Simulation summary

PBEsol run on alpha-TeO2 (remark: doubtful) finished: enthalpy of formation = -1.12 eV atom⁻¹; vs experiment: formation enthalpy -77.3 kcal/mol, or -1.12 eV/atom (298 K)
PET-OMAD-S (machine-learned potential) run on Ca4SiIBr3 (space group #215) finished: single-crystal elastic constant C11 = 46.20 GPa, single-crystal elastic constant C12 = 16.80 GPa, single-crystal elastic constant C44 = -0.39 GPa, maximum zone-centre phonon frequency ω_max of the modelled cell = 253.4 cm⁻¹
TPSS run on Pb4HfZrSn2O12 (space group #38) (remark: doubtful: it includes the strain energy of another functional's geometry) finished: enthalpy of formation = -2.07 eV atom⁻¹
r2SCAN run on andalusite (Al2SiO5), zinc replacing aluminum (6-fold site), 1 in 8 finished: substitution energy = 6.26 eV
LDA run on Fe3Co, (010)-oriented film, about 8 Å thick ({110} on the underlying cubic axes), with Cu for the outermost Co finished: total magnetic moment per atom = 2.15 μ_B/atom
PBE run on rammelsbergite (NiAs2) (space group #58), (010) facet, 8.6 Å film finished: workfunction = 4.71 eV
PBE run on CoNi2Al3 (space group #123), (110) facet, 8.0 Å film (remark: doubtful: it includes the strain energy of another functional's geometry) finished: surface energy γ = 1.73 J/m²
PBEsol run on Ga5BAs6 (space group P3m1), Ge substituting for B, 1 in 4 (remark: doubtful: the moment doesn't fit the electron count, so bands are partly filled on this k-mesh) finished: calculated E_LUMO − E_HOMO = 0.000 eV
PBEsol run on fluorite CaF2, neutral interstitial calcium, 24-atom cell, F-rich (remark: doubtful: it includes the strain energy of another functional's geometry) finished: E_f = 15.56 eV
HSE06 run on Si-I, (001) facet, 9.5 Å film, hydrogen-capped finished: VBM depth below vacuum = 5.52 eV
PBE run on ZrTiNbN3 (space group #107), neutral niobium antisite on the titanium site, under -1% of biaxial strain in the (001) plane, 30-atom cell, from the pure elements finished: E_f = 1.31 eV
r2SCAN+rVV10 run on TiNb2TaC4 (space group P2/m), neutral Nb-on-Ti antisite, 32-atom cell finished: average DOS within approximately ±0.4 eV of the Fermi level = 0.324 states/eV per atom
r2SCAN run on Ge-IV, (110) facet, 7.4 Å film, hydrogen-capped finished: surface formation energy with respect to the bulk and H2 molecules = 0.324 J/m²
r2SCAN run on CaPd2As2 (space group #139), neutral arsenic antisite on the palladium site, 25-atom cell, from the pure elements finished: E_f = 2.21 eV
PBE run on WMoCuAl5 (space group #123), hafnium replacing molybdenum, 1 in 4 finished: average DOS within approximately ±0.4 eV of the Fermi level = 0.263 states/eV per atom
PBEsol run on Sc3AlN4 (space group #166) finished: volume = 10.4 Å³ per atom